Simulation summary

When a (11-20)-oriented surface of SrCuSb (P63/mmc) (4.5 Å slab) is calculated with optPBE-vdW (remark: doubtful: it includes the strain energy of another functional's geometry), the E_surf is 0.8 J/m^2.
When Sn2Ge2Si3 (Cm) is calculated with r2SCAN, the lattice constant a is 7.145 Å, the b-axis length is 4.123 Å and the c lattice constant is 23.73 Å.
When the (010) surface of InGaS2 (P21/m) (9.2 Å film) is calculated with HISS, the calculated Eg^dir is 2.332 eV.
We ran PBEsol on the V(Cd)^0 defect (site 3 of 3) in MgCd5Te6 (R3) (simulation box of 24 atoms) (remark: doubtful: the moment doesn't fit the electron count, so bands are partly filled on this k-mesh) and found that its total spin moment ms of the cell is 0.954 Bohr magnetons and its max. atomic spin moment ms is 0.114 Bohr magnetons.
We ran r2SCAN on the (001) surface of BaAuGa (P213) (10.4 Å film) and found that its mean nearest-neighbour distance is 2.759 Å, its slab thickness between the outermost nuclei is 8.739 Å and its minimum nearest-neighbour distance is 2.492 Å.
We ran PET-MAD-S 1.6 (machine-learned potential) on the (10-10) surface of Li2TeF6 (P-31m) (13.1 Å film) and found that its E_surf is 0.3 J/m^2.
When CaGeTe2 (Pm) is calculated with HSE06, the calculated max. energy gap near EF is 1.347 eV and the calculated E_LUMO − E_HOMO is 1.347 eV.
We ran vdW-DF3-opt1 on MgLaRhSi2 (I-4m2) and found that its density of states N(E) averaged over approximately EF ± 0.2 eV is 0.424 states/eV per atom.